Calculations on the recoil ejection of Cl from the surface of clean Ge(100)-p(2×2) buckled-dimer surface after addition of 1.6 Cl atoms per nm² (topmost Cl, bonded to 1 surface Ge atom, initial velocity along the outward normal, 1.28 nm² supercell, T = 0 K) with RPBE on r2SCAN geometries (remark: the same calculation in r2SCAN missed its lab check on differences between elements' cohesive energies) yield a rigid dissociation energy for loss of neutral Cl (no atoms relaxed) of 3.38 eV.

With r2SCAN molecular dynamics, we obtain for the recoil ejection of HfCl2 from the surface of rearranged form of bare monoclinic HfO2(001), then modified (O replaced by 2 Cl: 5.7 per nm²) (kick along the outward normal to the group HfCl2 as a whole, which has 1 Hf-O and 2 Hf-Cl bonds to the surface and whose Hf lies 1.98 Å below the highest atom, 1.06 nm² cell at 0 K) (remark: not checked against measurements; may be off, as the trajectory didn't conserve energy well) a kinetic energy left in the outward centre-of-mass motion of HfCl4 once free of the surface, estimated for a recoil of 3.963 eV of 0.04 eV.

With hybrid DFT (HSE06), we obtain for Na_Al in α-aluminium oxide in R-3c (charge -1, spin 1/2, about C1 symmetry, nucleus: O with 4 Al at 1.87 to 2.00 Å, 2.78 Å from the atom with the most spin) a ¹⁷O hyperfine coupling (Axx + Ayy + Azz)/3 of -2.80 MHz, an anisotropic part b of the ¹⁷O hyperfine interaction (A∥ = a_iso + 2b) of -3.39 MHz, a ¹⁷O quadrupolar coupling constant CQ of 1.87 MHz, an asymmetry parameter η of 0.44, a Voronoi spin population of the atom of 0.017 electrons and a local p-channel spin population (PAW-sphere projection) of 0.016 electrons.

Calculations on the W adatom on pseudomorphic 2 ML Ru/Pt(111) with r2SCAN+rVV10 (remark: the added element's arrangement is assumed) yield a dTS(ad–Ru), shortest, lowest-barrier hop of 2.30 angstrom, a hTS of the easiest hop (zero at the clean surface's outermost atom) of 1.55 angstrom, an atoms-in-molecules (AIM) charge at the saddle point of the minimum-barrier hop of 0.51 e and an adatom spin moment magnitude (Hirshfeld) at the lowest-barrier hopping saddle point of 0.00 μ_B.

Calculations on a Zn atom (bonded to 4 O at 1.92 to 2.00 Å) (the higher in coupling of 2 such) in amorphous In-Zn-O with In:Zn = 1:2 (quenched sample no. 3, free of defects) with r2SCAN with semicore states (remark: such values missed their lab check; a learned potential made the glass) yield a ⁶⁷Zn quadrupole coupling constant (C_Q) of 13.4 MHz.

With rev-vdW-DF2, we obtain for the reaction HI* → H* + I* on Mo(110) precovered with 6.2 Br per nm² (1.12 nm² cell) (remark: this method missed its lab check on clean surfaces' barriers; the saddle is mainly another motion than the bond's breaking) a forward activation barrier from the adsorbed reactant of 0.12 eV and an Ea,rev (from separately adsorbed products) of 2.33 eV.

With optB88-vdW//rev-vdW-DF2, we obtain for the decomposition of Si2H6* to SiH3SiH2* + H* over silicon-terminated CoSi2(111) with preadsorbed chlorine (9.9 atoms/nm²) (surface cell area 1.12 nm²) (remark: the same calculation in rev-vdW-DF2 missed its lab check on clean surfaces' barriers; the surface itself rearranges; the layer has a lower arrangement that the search missed; the layer rearranges into a higher form than its reference, and a lower one may exist; may include a further rebuilding of the surface; a lower path may have been missed) a forward activation barrier from the adsorbed reactant of 1.86 eV.

With r2SCAN+rVV10//rev-vdW-DF2, we obtain for the reaction Ru(PhEt)(chd)* → Ru(cyclo[C(CH2CH2)CHCHCHCHCH])(chd)* + H* on Ru(10-15) precovered with 5.9 NH per nm² (1.69 nm² cell, PhEt: ethylbenzene, chd: 1,3-cyclohexadiene) (remark: the same calculation in rev-vdW-DF2 missed its lab check on clean surfaces' barriers; the layer rearranges into a higher form than its reference, and a lower one may exist; the search may have missed a lower arrangement of the layer) a saddle-point energy with respect to the gaseous reactant of -2.49 eV and a transition-state energy relative to that on the clean surface, both referenced to the gas phase of 3.22 eV.

Calculations on SH-decorated Si dangling bond with three Si back-bonds near the HfO2/Si(001) interface (0.7 Å from the bottom HfO2/Si(001) interface (interface 2), on the Si side) with DFT (r2SCAN) (remark: one site in one model; the site was built around H, so may be tight; a lower structure may be missing; the passivant also bonds to other atoms; a nearby site is lower; a lower state of another sort isn't counted; its depth differs with its charge; not checked against measurements) yield a binding energy with respect to a gas-phase SH radical, positive when bound, with charge q = 0 before and after of 3.77 eV, a SH removal energy to a free SH radical with EF at the silicon valence-band maximum of 3.62 eV, an energy released on binding a free SH radical, Fermi level at the middle of the Si band gap of 3.24 eV and an energy released on binding a free SH radical, Fermi level at the conduction band minimum of Si of 2.86 eV.

With binary-encounter-Bethe (BEB) theory on G0W0 levels//ωB97X-D3(BJ), we obtain for gaseous SnH3(CF3) (name: trihydrido(trifluoromethyl)tin) (remark: not checked against measurements) a total electron-impact ionization cross section at 12 eV of 0.0233 Å², a total electron-impact ionization cross section at 15 eV of 0.759 Å², a total electron-impact ionization cross section at 20 eV of 2.58 Å², a total electron-impact ionization cross section at 30 eV of 5.79 Å², a total electron-impact ionization cross section at 50 eV of 8.63 Å² and a total electron-impact ionization cross section at 70 eV of 9.52 Å².

With r2SCAN on HSE06 geometries, we obtain for the V_C-Si_C complex in carbon (C) in Fd-3m (charge -1, spin 1/2, about C2h symmetry, nucleus: C with 3 C at 1.52 to 1.56 Å and 1 Si at 1.95 Å, 2.68 Å from the atom with the most spin, mean of 2 alike) a Voronoi spin population of the atom of -0.003 electrons.

Calculations on Re_Y in orthorhombic yttrium(III) fluoride in Pnma with DFT (r2SCAN) (remark: this charge state isn't settled) yield a Re–F nearest-neighbour bond length for charge +4 of 1.88 angstrom, a Re dopant offset from the lattice site at q = +4 of 0.13 angstrom, a Re–F nearest-neighbour bond length for charge +3 of 1.90 angstrom, a Re dopant offset from the lattice site at q = +3 of 0.33 angstrom, a Re–F nearest-neighbour bond length for charge +2 of 1.98 angstrom and a Re dopant offset from the lattice site at q = +2 of 0.17 angstrom.

With hybrid DFT (HSE06), we obtain for a single aluminum vacancy near the interface of fully strained Al0.5Ga0.5N on (0001)-oriented GaN (3.5 Å into the Al0.5Ga0.5N from interface 2, the N face, (000-1), of GaN against Al0.5Ga0.5N, at a site bonded to 4 N, Fermi level at the VBM of GaN, against fcc Al) (remark: one site in one model; a broken-symmetry spin state; a hybrid's energy for a metal is a doubtful reference; not checked against measurements) an E^f (q = +1) of 9.13 eV.

With DFT (r2SCAN), we obtain for an In atom (bonded to 6 O; 3.95 Å from the defect) at an O vacancy (charge 0; the missing O was bonded to 4 In; nearest metals In at 1.9 Å, In at 2.1 Å, In at 2.3 Å, In at 2.8 Å and In at 3.9 Å) in a-In2O3 (remark: such values missed their lab check, which had only other elements; a learned potential made the glass; the structure isn't a minimum in HSE06; it may ionize in a larger cell) a C_Q (e²qQ/h) of ¹¹⁵In of -150 MHz and an electric field gradient asymmetry parameter of 0.68.

With a mean-field microkinetic model on rev-vdW-DF2 (worse than guessing on published processes), we obtain for thermal ALD of TiSi2 on Si-terminated C49-TiSi2(021) (axes a < c < b) from Ti(CH3)2Cp2, then SiH4 (doses: 10 Pa for 2 s then 100 Pa for 10 s, with 5 s purges) (remark: this model missed its lab check; the model has no sink for the precursor's carbon, so any that stays limits growth; no growth of TiSi2, with solid SiC favoured; that may be false, as this functional puts deposition too far uphill) a net number of Si atoms deposited per unit area per cycle at 400 °C of 0.00 atoms/nm² and a net number of Ti atoms deposited per unit area per cycle at 400 °C of 0.00 atoms/nm².

Calculations on the fourth transition state in the aqueous cleavage of the Si-N bond of Si(NHSiH3)F2-NHSiH3 (a cluster model of silicon nitride) by HF2⁻ with NH4⁺ (3 further explicit waters, etchant at 1 mol/L, its parts already together, associative path; at this point: Si-N breaks) with ωB97M-V/SMD//B3LYP-D4 yield a WBI(Si–N_leaving) of 0.08, a net atomic charge of the silicon centre from intrinsic atomic orbitals of 1.97 e and an IAO-derived partial atomic charge on the N being displaced of -1.00 e.